Computed values

cubic Mn2FeIn (space group F-43m, #216) / PET-OMat-S (machine-learned potential) (remark: not the ground state; without LO-TO splitting) / highest Γ-point phonon frequency: 250 cm⁻¹
Ru2Al3 (space group I4/mmm), +1% uniaxial strain along [100] / HSE (remark: without LO-TO splitting) / highest Γ-point phonon frequency: 423 cm⁻¹
tetragonal YScAl2N4 (space group P4mm, #99) / MACE-MPA-0 (machine-learned potential) (remark: without LO-TO splitting) / highest Γ-point phonon frequency: 773 cm⁻¹
tetragonal ordered Mg0.25Cd0.5Hg0.25Te (space group P-42m, #111) / HISS (remark: without LO-TO splitting) / highest Γ-point phonon frequency: 249 cm⁻¹